Computed values

Q: What does rev-vdW-DF2 give for solid Mg(thf)(C5H5)2 (molecular solid, space group: C2/c, formula units per primitive cell: 2) (remark: this method missed its lab check on differences between like compounds)?
A: The change in zero-point energy on sublimation is -6.3 kJ/mol.

Q: What does rev-vdW-DF2 give for solid Au(CNtBu)(CF3) (CF3 has SMILES F[C-](F)F) (disordered molecular crystal modeled as ordered, space group P21/c, 8 formula units in the primitive cell) (remark: this method missed its lab check on differences between like compounds)?
A: The change in zero-point energy on sublimation is -2.1 kJ/mol.

Q: What does rev-vdW-DF2 give for solid Ba(C5Me5)2(thf)2 (molecular crystal, space group C2/c, 4 formula units per primitive cell) (remark: this method missed its lab check on differences between like compounds)?
A: The change in zero-point energy on sublimation is -5.9 kJ/mol.